Computed values

With HSE06 on r²SCAN+rVV10 geometries, we obtain for antipolar orthorhombic (Pbca) ZrO2 with Gd on 6.25% of the cation sites and compensating vacancies on 1.56% of the O sites (clamped to the polar phase's (111) plane at +2% biaxial strain, in its own lowest orientation, one quasi-random Zr30Gd2O63 cell) (remark: not checked against measurements; 4f levels left out) a highest occupied level relative to that of the polar Pca2_1 film, aligned at the anions of -0.07 eV and a CBM position referenced to the CBM of the polar Pca21 film, using anion alignment of -0.04 eV.

With HSE06 on r²SCAN+rVV10 geometries, we obtain for lanthanum-doped tetragonal Hf<sub>0.5</sub>Zr<sub>0.5</sub>O<sub>2</sub> (space group P42/nmc) with La on 6.25% of its cation sites and compensating vacancies on 1.56% of its O sites (on a (111) polar-phase template at +1% epitaxial strain, in its own energetically favored orientation, one Hf<sub>15</sub>Zr<sub>15</sub>La<sub>2</sub>O<sub>63</sub> quasirandom configuration) (remark: not checked against measurements; the tetragonal cell is distorted, and is tetragonal only on average) a highest occupied level relative to that of the polar Pca2_1 film, aligned at the anions of -0.01 eV and a CBM position referenced to the CBM of the polar Pca21 film, using anion alignment of 0.55 eV.

Calculations on monoclinic ZrO<sub>2</sub>, space group P21/c, doped with barium (3.12% of cation sites) and containing 1.56% compensating oxygen vacancies (on a (001) polar-phase template at -3% epitaxial strain, in its own energetically favored orientation, one Zr<sub>31</sub>BaO<sub>63</sub> quasirandom configuration) with HSE06 on r²SCAN+rVV10 geometries (remark: not checked against measurements) yield a highest occupied level relative to that of the polar Pca2_1 film, aligned at the anions of -0.11 eV and a CBM position referenced to the CBM of the polar Pca21 film, using anion alignment of -0.15 eV.

With HSE06 on r²SCAN+rVV10 geometries, we obtain for polar orthorhombic (Pca21) ZrO2 with Sr on 3.12% of the cation sites and compensating vacancies on 1.56% of the O sites (clamped to the polar phase's (001) plane at -1% biaxial strain, in its own lowest orientation, one quasi-random Zr31SrO63 cell) (remark: not checked against measurements) a highest occupied level relative to that of the polar Pca2_1 film, aligned at the anions of 0.00 eV and a CBM position referenced to the CBM of the polar Pca21 film, using anion alignment of 0.00 eV.